1. hexagonal YH3O3(10-10) surface (#176), 10.8 Å thick: LDA (remark: doubtful: the cell isn't fully relaxed) conduction band minimum below the vacuum level 1.81 eV